anatase TiO2 (I41/amd), substitutional nickel impurity at the titanium site, charge -1, spin 1/2, about D2d symmetry, nucleus: Ti with 6 O at 1.85 to 1.99 Å, 3.75 Å from the atom with the most spin, mean of 4 alike by HSE06 => spin density integrated over the atom's Voronoi cell 0.011 electrons, Nd↑ − Nd↓ in the atom's PAW sphere 0.012 electrons
quartz (SiO2) (P3221), complex formed by a substitutional phosphorus impurity at the silicon site and a substitutional tin impurity at the silicon site, charge 0, spin 1/2, about C1 symmetry, nucleus: Sn with 4 O at 1.96 to 2.17 Å, part of the defect and with the most spin by HSE06 => spin density integrated over the atom's Voronoi cell 0.478 electrons, spin-up minus spin-down s occupation in the atom's PAW sphere 0.331 electrons, p-orbital spin population in the atom's PAW sphere 0.101 electrons, Nd↑ − Nd↓ in the atom's PAW sphere 0.011 electrons, Nf↑ − Nf↓ in the atom's PAW sphere 0.013 electrons
ferroelectric orthorhombic HfO2, complex formed by a substitutional titanium impurity at the hafnium site and a substitutional zirconium impurity at the hafnium site, charge -2, spin 1, about C1 symmetry, nucleus: Hf with 7 O at 2.06 to 2.22 Å, 3.45 Å from the atom with the most spin by r²SCAN on HSE06 geometries (remark: the electron may be partly the host's own) => spin density integrated over the atom's Voronoi cell 0.012 electrons
monoclinic ZrO2, complex formed by a substitutional aluminum impurity at the zirconium site and a substitutional tantalum impurity at the zirconium site, charge +1, spin 1/2, about C1 symmetry, nucleus: Ta with 7 O at 1.95 to 2.26 Å, part of the defect, 4.04 Å from the atom with the most spin by r²SCAN on HSE06 geometries (remark: a lower, rearranged state exists) => spin density integrated over the atom's Voronoi cell -0.001 electrons
4H-SiC, substitutional molybdenum impurity at the silicon site, 4H polytype, charge +1, spin 1/2, on the quasi-cubic site of Si, about Cs symmetry, nucleus: Si with 4 C at 1.88 to 1.90 Å, 3.18 Å from the atom with the most spin, mean of 6 alike by r²SCAN on HSE06 geometries => spin density integrated over the atom's Voronoi cell 0.016 electrons
diamond-cubic Ge (Fd-3m), W on Ge's site, at the measured lattice, charge -1, spin 1/2, about D2d symmetry, nucleus: Ge with 1 W at 2.45 Å and 3 Ge at 2.45 to 2.46 Å, 2.45 Å from the atom with the most spin, mean of 4 alike by DD-PBE0 on HSE06 geometries => spin density integrated over the atom's Voronoi cell 0.013 electrons
hexagonal La2O3 (P-3m1), substitutional copper impurity at the lanthanum site, charge +1, spin 1/2, about C1 symmetry, nucleus: Cu with 4 O at 1.84 to 1.88 Å and 2 La at 3.21 Å, part of the defect, 3.65 Å from the atom with the most spin by HSE06 (remark: a lower, rearranged state exists) => spin density integrated over the atom's Voronoi cell -0.002 electrons
cubic GaAs, complex formed by an arsenic-on-gallium antisite and a substitutional oxygen impurity at the arsenic site, charge 0, spin 1/2, about C3v symmetry, nucleus: Ga with 4 As at 2.45 to 2.46 Å, 11.96 Å from the atom with the most spin, mean of 3 alike by PBEsol on HSE06 geometries (remark: this charge is never the stable one; the cell is far too small for this state) => spin density integrated over the atom's Voronoi cell 0.007 electrons
diamond cubic Si (Fd-3m), Au on Si's site next to In on Si's site, charge -1, spin 1/2, about Cs symmetry, nucleus: Si with 3 Si at 2.33 to 2.36 Å and 1 In at 2.54 Å, 4.57 Å from the atom with the most spin, mean of 2 alike by r²SCAN on HSE06 geometries => spin density integrated over the atom's Voronoi cell 0.029 electrons
ordered Hf0.5Zr0.5O2 (Pc), complex formed by a substitutional aluminum impurity at the zirconium site and a substitutional titanium impurity at the hafnium site, polar orthorhombic phase, Hf and Zr in alternate (001) planes, charge -2, spin 1/2, about C1 symmetry, nucleus: Ti with 6 O at 2.02 to 2.20 Å, part of the defect and with the most spin by DD-PBE0 on HSE06 geometries => spin density integrated over the atom's Voronoi cell 0.892 electrons
zincblende GaP (F-43m), complex formed by a substitutional magnesium impurity at the gallium site and interstitial hydrogen, charge -1, spin 1/2, about Cs symmetry, nucleus: Ga with 4 P at 2.37 to 2.49 Å, with the most spin by PBEsol on HSE06 geometries (remark: this charge is never the stable one) => spin density integrated over the atom's Voronoi cell 0.182 electrons
cubic Y2O3, complex formed by a substitutional germanium impurity at the yttrium site and a substitutional silicon impurity at the yttrium site, charge +1, spin 1/2, on the Y site with 6 O at a mean 2.28 Å and the Y site with 6 O at a mean 2.28 Å, about C1 symmetry, nucleus: Si with 4 O at 1.66 to 1.69 Å, part of the defect, 3.97 Å from the atom with the most spin by PBEsol on HSE06 geometries (remark: this charge is never the stable one) => spin density integrated over the atom's Voronoi cell 0.001 electrons
zincblende InP, substitutional gallium impurity at the phosphorus site, charge 0, spin 1, about C3v symmetry, nucleus: In with 3 P at 2.54 to 2.57 Å and 1 Ga at 2.69 Å, 2.69 Å from the atom with the most spin, mean of 3 alike by DD-PBE0 on HSE06 geometries (remark: the ground state is unsure) => spin density integrated over the atom's Voronoi cell 0.170 electrons
diamond (C), yttrium at a substitutional site, charge +2, spin 3/2, about C3v symmetry, nucleus: Y with 12 C at 2.00 to 2.61 Å, part of the defect, 2.0 Å from the atom with the most spin by r²SCAN on HSE06 geometries (remark: the ground state is unsure) => spin density integrated over the atom's Voronoi cell 0.285 electrons
wurtzite GaN, complex formed by a substitutional arsenic impurity at the nitrogen site and a substitutional cadmium impurity at the gallium site, charge 0, spin 1/2, about Cs symmetry, nucleus: Cd with 3 N at 2.12 to 2.13 Å and 1 As at 2.47 Å, part of the defect, 2.47 Å from the atom with the most spin by DD-PBE0 on HSE06 geometries => spin density integrated over the atom's Voronoi cell 0.099 electrons
rutile SnO2 (P42/mnm), Cd on Sn's site, charge -1, spin 1/2, about C2h symmetry, nucleus: Cd with 6 O at 2.15 to 2.23 Å, part of the defect, 2.15 Å from the atom with the most spin by DD-PBE0 on HSE06 geometries => spin density integrated over the atom's Voronoi cell 0.145 electrons